At the r2SCAN+rVV10//rev-vdW-DF2 level, the dissociation of adsorbed RuCl₃ into adsorbed RuCl₂ and Cl on Ru(0001) (remark: this method puts whole depositions too far uphill) shows a reaction energy with each species adsorbed separately of -1.03 eV.